DFT results

With r²SCAN+U, we obtain for FeMoO4 [P2/c] a mean spins with what they induce (Fe) of 4 μB. With r2SCAN, we obtain for BaCaCuO3 [C2/m] a mean spins with what they induce (Cu) of 0.55 μB. With r²SCAN+U, we obtain for beta-FeO4S a mean spins with what they induce (Fe) of 4 μB. With r2SCAN, we obtain for ZnMnTe2 [P-4m2] a mean spins with what they induce (Mn) of 4.86 μB. With r2SCAN, we obtain for YCoP [P63/mmc] a mean spins with what they induce (Co) of 0.52 μB. With r2SCAN, we obtain for In5Ti2 [P4/mbm] a mean spins with what they induce (Ti) of 0.81 μB. With r2SCAN, we obtain for Ba3IrO6 [Fm-3m] a mean spins with what they induce (Ir) of 2.85 μB. Calculations on Ni(O2)2F2 [Pca21] with r2SCAN yield a mean spins with what they induce (Ni) of 1.42 μB. With r2SCAN, we obtain for CoO [R-3m] a mean spins with what they induce (Co) of 2.86 μB. Calculations on Ag3MnO8P2 [P-1] with r²SCAN+U yield a mean spins with what they induce (Mn) of 4 μB. With r²SCAN+U, we obtain for Cu3(PO4)F3 [R3] a mean spins with what they induce (Cu) of 1 μB. Calculations on Cl9KMn2Tl3 [P-3m1] with r2SCAN yield a mean spins with what they induce (Mn) of 4.49 μB. With r2SCAN, we obtain for Mn4RuTa [F-43m] a mean spins with what they induce (Mn) of 2.68 μB. With r2SCAN, we obtain for Mo2O6V [P4_2/mnm] a mean spins with what they induce (V) of 4.98 μB. With r2SCAN, we obtain for In3Y2Zr [P4/mmm] a mean spins with what they induce (Y) of 0.45 μB. With r2SCAN, we obtain for BaFeN2 [Cmce] a mean spins with what they induce (Fe) of 2.12 μB. With r²SCAN+U, we obtain for CoSO4·H2O [C2/c] a mean spins with what they induce (Co) of 3 μB. Calculations on AgCoF3 [C2/m] with r²SCAN+U yield a mean spins with what they induce (Co) of 3 μB. With r2SCAN, we obtain for Ag2GdO4Y [P-3m1] a mean spins with what they induce (Gd) of 7 μB. Calculations on Ba2MnNbO6 [C2/c] with r²SCAN+U yield a mean spins with what they induce (Mn) of 4 μB. Calculations on Cl12GeRb4Rh [P4/mmm] with r²SCAN+rVV10 yield a mean spins with what they induce (Rh) of 1 μB. Calculations on AlCrS3 [Pnma] with r2SCAN yield a mean spins with what they induce (Cr) of 3 μB. With r2SCAN, we obtain for CuLa4NiO8 [C2/m] a mean spins with what they induce (Cu) of 0.63 μB and a mean spins with what they induce (Ni) of 1.76 μB. Calculations on Br6LiNaRe [P-31c] with r²SCAN+rVV10 yield a mean spins with what they induce (Re) of 3 μB. Calculations on Tl2Mn2Cl7 [C2/m] with r²SCAN+U+rVV10 yield a mean spins with what they induce (Mn) of 4.5 μB. With r²SCAN+U, we obtain for MgMnO12V4 [P1] a mean spins with what they induce (Mn) of 4 μB. With r²SCAN+U, we obtain for CrGaNiO4 [Imma] a mean spins with what they induce (Ni) of 2 μB and a mean spins with what they induce (Cr) of 3 μB. With r2SCAN, we obtain for AgF6InRb [C2] a mean spins with what they induce (Ag) of 1 μB. With r²SCAN+U, we obtain for CdCo2F6 [P-31m] a mean spins with what they induce (Co) of 3 μB. With r²SCAN+U, we obtain for CoLa2O6Sn [P2_1/c] a mean spins with what they induce (Co) of 3 μB. With r²SCAN+U+rVV10, we obtain for Rb3Mn2Br7 [I4/mmm] a mean spins with what they induce (Mn) of 5 μB. With r2SCAN, we obtain for Ag3F6I2Os [C2/m] a mean spins with what they induce (Os) of 3 μB.